Simulation summary

Compound; System; Functional; Remark; Result
bare (010) surface of NiSi (space group Pnma, b < a and b < c); "surface Ni atom (bonded to 4 Si, and to N of the adsorbate; level with the adsorbate-free surface's top heavy atom) beside adsorbed atomic N, surface coverage 0.89 nm⁻²"; r2SCAN+rVV10; "the thin slab distorts; the surface is metastable, as it has a lower form"; "shortest bond length Ni-Si 2.23 Å; longest bond length Ni-Si 2.43 Å; bond length Ni-N (to the adsorbate) 1.98 Å"
gaseous SbH2F⁺; doublet, rearranged, cation of: fluorodihydridoantimony; ωB97X-D3(BJ); -; "harmonic wavenumber (mode 1 of 6 in ascending order) 264 cm-1; harmonic wavenumber (mode 2 of 6 in ascending order) 330 cm-1; harmonic wavenumber (mode 3 of 6 in ascending order) 536 cm-1; harmonic wavenumber (mode 4 of 6 in ascending order) 719 cm-1; harmonic wavenumber (mode 5 of 6 in ascending order) 809 cm-1; harmonic wavenumber (mode 6 of 6 in ascending order) 4010 cm-1"
the gas-phase dissociative ionization e⁻ + CoCp(CO)(PH3) → CoCp(CO) + PH3⁺ + 2 e⁻; -; ωB97M-V//ωB97X-D3(BJ); "not checked against measurements; the double hybrid and the other functionals disagree"; thermochemical threshold energy at 0 K 10.55 eV
hydroxylated monoclinic ZrO2(-111), with 4.5 bridging OH per nm²; "reaction C3H9OSi* + H2O → C3H10OSi + OH* at a full inhibitor layer of (dimethylamino)trimethylsilane (bound by SiMe3(NMe2) + H* → SiC3H9* + C2H7N; 3.0 per nm²), 1.33 nm² cell"; optB88-vdW//r2SCAN+rVV10; r2SCAN+rVV10 missed its lab check on layers' densities and losses; "reaction energy (from the separated reactants to the adsorbed products) -0.05 eV; reaction energy (from the separated reactants to the separated products) 0.83 eV; desorption energy of the gaseous product 0.88 eV"
nitrided SiO2 film on the Si(110) substrate; "Si dangling bond (backed by three Si, a centre of the Pb family) (charge -1; 0.6 Å into the Si from the interface; nearest its centre are Si at 0.0 Å, Si at 2.3 Å and Si at 2.4 Å) in a stack"; PBEsol on HSE06 geometries; "atoms' shifts narrowly missed their lab check; one small model of the interface"; "initial-state Si 2p binding-energy shift caused by the defect (mean over 3 atoms 3.8 Å from the defect's centre) -0.37 eV; initial-state Si 2p binding-energy shift caused by the defect (one atom 3.9 Å from the defect's centre) -0.34 eV; initial-state O 1s binding-energy shift caused by the defect (one atom 3.9 Å from the defect's centre) -0.33 eV; initial-state Si 2p binding-energy shift caused by the defect (one atom 4.0 Å from the defect's centre, the lower in value of 2 sorts there) -0.37 eV; initial-state Si 2p binding-energy shift caused by the defect (one atom 4.0 Å from the defect's centre, the higher in value of 2 sorts there) -0.31 eV; initial-state O 1s binding-energy shift caused by the defect (mean over 2 atoms 4.0 Å from the defect's centre) -0.34 eV"
SiO2 (amorphous, Si:OH = 6:1, model formula Si36O75H6); reaction Si-OH + HF → Si-F + H2O of one molecule with one Si-OH bond, at a representative 1.61 Å Si–O bond, with the attacked Si coordinated by 4 O, and the leaving O by 1 H and 1 Si at 119° to that bond; r2SCAN on r2SCAN+rVV10 geometries; "not checked against measurements; the glass is a bond-switching model"; energy of the molecule beside the bond before it reacts (relative to the free gas and the empty glass) -0.31 eV
β-gallium oxide; nitrogen-for-oxygen substitution, O site surrounded by 3 Ga atoms averaging 1.91 Å away, m_tot(q = +2) = 1 μB, m_tot(q = +1) = 0 μB, q = +1 not in its ground-state configuration; HISS; "the host also self-traps holes; such values missed their lab check"; "vertical emission energy if radiative (hole capture at charge +1) 0.75 eV; vertical photoionization energy (hole release from charge +2) 4.55 eV"
the gas-phase reaction WO2(OtBu)2 → WO2(OH)(OtBu) + Me2C=CH2; -; ωB97M-V//PBE0-D3(BJ); not checked against measurements; "reaction enthalpy at 298 K 78.9 kJ/mol; Gibbs energy of reaction at 298 K and 1 bar 20 kJ/mol; Gibbs energy of reaction at 500 K and 1 bar -22 kJ/mol; Gibbs energy of reaction at 700 K and 1 bar -65 kJ/mol"
product complex for the gas-phase protonolysis reaction GaF3 + HCl → GaClF2 + HF; spin singlet; ωB97M-V//ωB97X-D3(BJ); not checked against measurements; enthalpy at 298 K relative to the separated reactants -84.5 kJ/mol
unsupported w-ZnO(0001) film (P6_3mc, 6 cation layers); 2×2 cell (36 Å²), adsorbed ion pairs at 2 per cell, F⁻ on the positive face, H⁺ on the negative face; one-shot HSE06 on r2SCAN+rVV10 orbitals and geometries; "not checked against measurements; rough, as the bare film leaves this phase"; energy change from the bare film (per pair of charges put on the faces, taking up HF, negative if favorable) -3.150 eV
baddeleyite-type hafnium oxide; arsenic-for-hafnium substitution, overall spin moment 0 μB when the defect charge is +1, 1 μB when it is 0; DD-r2SCAN; one charge is never the lowest (negative U); "transition level above valence band (+1/0) 3.21 eV; transition level below conduction band (+1/0) 3.37 eV"
single Co atom adsorbed on bare Ge(100) in the p(2×2) asymmetric-dimer reconstruction; surface reaction allowed; HSE06+D3(BJ)//r2SCAN+rVV10; "the same calculation in r2SCAN+rVV10 missed its lab check; an atom lies within the surface; it reacts with the surface, and a lower structure may well be missing"; binding energy against the free atom (positive if bound) 1.57 eV